When the elementary step cyclo[CH(SiCl$_2$)CHCHCHCH]_ads → cyclo[CH(SiCl)CHCHCHCH]_ads + Cl_ads at the Si-terminated NbSi$_2$(10$\bar{1}$2) surface is calculated with rev-vdW-DF2 (remark: this method missed its lab check), the activation barrier from the adsorbed reactant is 0.12 eV. When *CH$_2$CH(C)O → *CHCH(C)O + *H over Mo(111) is calculated with RPBE//rev-vdW-DF2, the activation barrier from the adsorbed reactant is 0.66 eV. We ran RPBE//rev-vdW-DF2 on the reaction AlH2(Cp)* → AlH2* + (Cp)* on Al/Rh-terminated RhAl(110) and found that its activation barrier from the adsorbed reactant is 0.24 eV and its energy of the transition state relative to the gas-phase reactant is -1.54 eV. We ran rev-vdW-DF2 on loss of one Cl atom from adsorbed SiClF$_2$ to the surface, forming SiF$_2$* and Cl*, on Si-terminated TiSi$_2$ (C54) (111) (remark: this method missed its lab check; the saddle has no imaginary mode on a rigid slab) and found that its activation barrier from the adsorbed reactant is 0.29 eV. We ran r²SCAN+rVV10//rev-vdW-DF2 on the reaction Al(CH3CH(CH2)CH3)F* → AlF* + CH3CH(CH2)CH3* on Al/Co-terminated CoAl(110) (remark: the same calculation in rev-vdW-DF2 missed its lab check; the slab's lower magnetic state isn't used) and found that its activation barrier from the adsorbed reactant is 0.11 eV. We ran RPBE//rev-vdW-DF2 on the reaction Al(dmap)(CH3)* → Al(CH3)* + dmap* on Cu(111) (dmap: 1-dimethylamino-2-propoxide) (remark: the saddle has no imaginary mode on a rigid slab; DFT didn't follow the whole path) and found that its activation barrier from the adsorbed reactant is 1.95 eV. We ran r²SCAN+rVV10//rev-vdW-DF2 on H–N bond scission of NH* to H* + N* over the Co/Si termination of CoSi(100) (remark: the same calculation in rev-vdW-DF2 missed its lab check; the slab's lower magnetic state isn't used) and found that its activation barrier from the adsorbed reactant is 1.45 eV. When *CCHCHCO → *CCHCHC + *O over Rh(211) is calculated with RPBE//rev-vdW-DF2, the activation barrier from the adsorbed reactant is 1.14 eV. We ran r²SCAN+rVV10//rev-vdW-DF2 on *CH$_2$CH$_2$CH$_2$C → *CHCH$_2$CH$_2$C + *H over Ir(211) (remark: the same calculation in rev-vdW-DF2 missed its lab check) and found that its activation barrier from the adsorbed reactant is 0.22 eV. We ran r²SCAN+rVV10//rev-vdW-DF2 on the dissociation of adsorbed HCHO into adsorbed HCO and H on the Al/Ni-terminated NiAl(110) surface (remark: the same calculation in rev-vdW-DF2 missed its lab check) and found that its activation barrier from the adsorbed reactant is 0.69 eV and its energy of the transition state relative to the gas-phase reactant is -0.72 eV. When the decomposition of adsorbed cyclo[CH(O)CH$_2$CH$_2$CHCHCH] to adsorbed 1,3-cyclohexadiene and adsorbed O on Ru(10$\bar{1}$5) (chd: 1,3-cyclohexadiene) is calculated with r²SCAN+rVV10//rev-vdW-DF2 (remark: the same calculation in rev-vdW-DF2 missed its lab check), the activation barrier from the adsorbed reactant is 0.39 eV. When the elementary step SiI$_2$CH$_2$CHCH$_2$* → SiICH$_2$CHCH$_2$* + I* on the Si-terminated (011) surface of PtSi (axes b < a < c) is calculated with RPBE//rev-vdW-DF2, the activation barrier from the adsorbed reactant is 0.16 eV. We ran rev-vdW-DF2 on SiHBr_ads → SiH_ads + Br_ads on silicon-terminated TaSi$_2$(10$\bar{1}$2) (remark: this method missed its lab check; the surface itself rearranges) and found that its activation barrier from the adsorbed reactant is 0.60 eV. When dissociation of adsorbed CH into C and H adatoms on the Si-terminated Mo$_3$Si(110) surface is calculated with optB88-vdW//rev-vdW-DF2 (remark: the same calculation in rev-vdW-DF2 missed its lab check), the activation barrier from the adsorbed reactant is 1.34 eV. When scission of chemisorbed Si$_3$H$_8$ into adsorbed SiH$_3$SiH$_2$SiH$_2$ and adsorbed H on CsCl-type RuSi(110) with Ru/Si termination is calculated with RPBE//rev-vdW-DF2 (remark: an adsorbate has partly split; the surface itself rearranges; it probably has a faster way to split), the activation barrier from the adsorbed reactant is 0.78 eV. We ran RPBE//rev-vdW-DF2 on CH$_3$C(CH)CH* → CH$_3$CCH* + CH* on Al/Ir-terminated IrAl(110) and found that its activation barrier from the adsorbed reactant is 1.53 eV.